InAlP2 (P-4m2), Ba on In's site by HSE (remark: a charge may not be stable; not checked against measurements) => E_ZPL (electron capture, initial charge 0) 1.61 eV, structural relaxation energy after a defect of charge 0 captures an electron 0.29 eV, ⟨ħω⟩ (e⁻ capture, initial q = 0) 26 meV, S (Huang–Rhys, lower bound) for e⁻ capture at q = 0 11.4, configuration-coordinate crossing-point barrier for electron capture by the 0 charge state 1.49 eV, emission maximum assuming radiative electron capture by a center of charge 0 1.32 eV
zinc-blende gallium phosphide, Ga-site Pt by HSE => E_ZPL (electron capture, initial charge 0) 1.43 eV, structural relaxation energy after a defect of charge 0 captures an electron 0.15 eV, ⟨ħω⟩ (e⁻ capture, initial q = 0) 36 meV, S (Huang–Rhys, lower bound) for e⁻ capture at q = 0 4.2, configuration-coordinate crossing-point barrier for electron capture by the 0 charge state 2.77 eV, emission maximum assuming radiative electron capture by a center of charge 0 1.29 eV
ordered In0.25Al0.75P (P-43m), In-site Bi, alloy with ordered site occupancies by DD-RSH-CAM => ZPL energy for hole capture by the 0 charge state 1.40 eV, lattice reorganization energy λ (h⁺ capture, initial q = 0) 0.16 eV, ⟨ħω⟩ (h⁺ capture, initial q = 0) 43 meV, lower bound on the electron–phonon coupling strength (Huang–Rhys S) for hole capture at defect charge 0 3.8, classical activation energy for non-radiative capture of a hole by the defect with charge 0 2.34 eV, free-to-bound emission peak (radiative hole capture, initial q = 0) 1.23 eV
ordered Mg0.5Zn0.5Se (P-4m2), Zn-site Ir, alloy with ordered site occupancies by r²SCAN+rVV10 with HSE06 band edges => E_ZPL (electron capture, initial charge +1) 1.88 eV, structural relaxation energy after a defect of charge +1 captures an electron 0.42 eV, ⟨ħω⟩ (e⁻ capture, initial q = +1) 25 meV, S (Huang–Rhys, lower bound) for e⁻ capture at q = +1 16.6, configuration-coordinate crossing-point barrier for electron capture by the +1 charge state 1.30 eV, PL band width W(300 K) for electron capture by the +1 state 0.36 eV
ordered Ga0.125Al0.875N (Cm), Ga-site Ir, alloy with ordered site occupancies by r²SCAN with HSE06 band edges => E_ZPL (electron capture, initial charge +1) 2.86 eV, structural relaxation energy after a defect of charge +1 captures an electron 0.61 eV, ⟨ħω⟩ (e⁻ capture, initial q = +1) 86 meV, S (Huang–Rhys, lower bound) for e⁻ capture at q = +1 7.1, configuration-coordinate crossing-point barrier for electron capture by the +1 charge state 2.08 eV, PL band width W(300 K) for electron capture by the +1 state 0.56 eV
zinc-blende ZnSe, Au at an interstitial site by DD-RSH-CAM (remark: a lower state may be missing; a charge may not be stable; this method missed its lab check on levels) => ZPL energy for hole capture by the 0 charge state 2.91 eV, lattice reorganization energy λ (h⁺ capture, initial q = 0) 0.72 eV, ⟨ħω⟩ (h⁺ capture, initial q = 0) 18 meV, classical activation energy for non-radiative capture of a hole by the defect with charge 0 1.68 eV, free-to-bound emission peak (radiative hole capture, initial q = 0) 2.20 eV, 300 K emission peak width (FWHM) for capture of a VBM hole by the 0 charge state 0.46 eV
ordered Ga0.875Al0.125As (F-43m), Ga-site P, ordered alloy, Wyckoff position 4a, coordinated by 4 As at an average distance of 2.46 Å by r²SCAN with HSE06 band edges => E_ZPL (electron capture, initial charge +2) 0.89 eV, structural relaxation energy after a defect of charge +2 captures an electron 0.19 eV, ⟨ħω⟩ (e⁻ capture, initial q = +2) 22 meV, S (Huang–Rhys, lower bound) for e⁻ capture at q = +2 8.5, configuration-coordinate crossing-point barrier for electron capture by the +2 charge state 0.64 eV, PL band width W(300 K) for electron capture by the +2 state 0.24 eV
ordered In0.25Al0.75As (P-43m), In-site Ni, alloy with ordered site occupancies by HSE (remark: this method missed its lab check on levels) => ZPL energy for hole capture by the -2 charge state 1.71 eV, lattice reorganization energy λ (h⁺ capture, initial q = -2) 0.15 eV, ⟨ħω⟩ (h⁺ capture, initial q = -2) 29 meV, lower bound on the electron–phonon coupling strength (Huang–Rhys S) for hole capture at defect charge -2 5.1, classical activation energy for non-radiative capture of a hole by the defect with charge -2 4.06 eV, free-to-bound emission peak (radiative hole capture, initial q = -2) 1.56 eV
cubic boron arsenide (F-43m), B-site Li by HSE => E_ZPL (electron capture, initial charge -1) 0.98 eV, structural relaxation energy after a defect of charge -1 captures an electron 0.18 eV, ⟨ħω⟩ (e⁻ capture, initial q = -1) 65 meV, S (Huang–Rhys, lower bound) for e⁻ capture at q = -1 2.8, configuration-coordinate crossing-point barrier for electron capture by the -1 charge state 0.87 eV, emission maximum assuming radiative electron capture by a center of charge -1 0.80 eV
tetragonal perovskite barium titanate, Mn at an interstitial site by DD-RSH-CAM (remark: the perfect host is probably unstable at 0 K; a lower state may be missing; this method missed its lab check on levels) => ZPL energy for hole capture by the +2 charge state 3.13 eV, lattice reorganization energy λ (h⁺ capture, initial q = +2) 1.48 eV, ⟨ħω⟩ (h⁺ capture, initial q = +2) 68 meV, lower bound on the electron–phonon coupling strength (Huang–Rhys S) for hole capture at defect charge +2 21.6, classical activation energy for non-radiative capture of a hole by the defect with charge +2 0.46 eV, free-to-bound emission peak (radiative hole capture, initial q = +2) 1.65 eV
orthorhombic lead zirconate, O-site Se, site 4f (2 Zr neighbours, ⟨d⟩ = 2.05 Å) by r²SCAN with HSE06 band edges (remark: an unsure finite-size correction; a lower state may be missing) => E_ZPL (electron capture, initial charge +6) 2.47 eV, structural relaxation energy after a defect of charge +6 captures an electron 0.84 eV, ⟨ħω⟩ (e⁻ capture, initial q = +6) 44 meV, configuration-coordinate crossing-point barrier for electron capture by the +6 charge state 0.80 eV, PL band width W(300 K) for electron capture by the +6 state 0.54 eV
alpha-arsenic triselenide, Co at an interstitial site by DD-RSH-CAM (remark: a lower state may be missing; a charge may not be stable; this method missed its lab check on levels) => ZPL energy for hole capture by the +1 charge state 1.51 eV, lattice reorganization energy λ (h⁺ capture, initial q = +1) 0.18 eV, ⟨ħω⟩ (h⁺ capture, initial q = +1) 24 meV, lower bound on the electron–phonon coupling strength (Huang–Rhys S) for hole capture at defect charge +1 7.5, classical activation energy for non-radiative capture of a hole by the defect with charge +1 2.45 eV, free-to-bound emission peak (radiative hole capture, initial q = +1) 1.33 eV